Simulation summary

Within r2SCAN, a neutral Mg vacancy in Mg2GeSe4 in Pnma is found to have a change in total supercell magnetisation on introducing a vacancy of 0.00 Bohr magnetons. InNb2O6 in C2/m was studied in r2SCAN, where its magnetic moment per atom equals 0.0 μB/atom.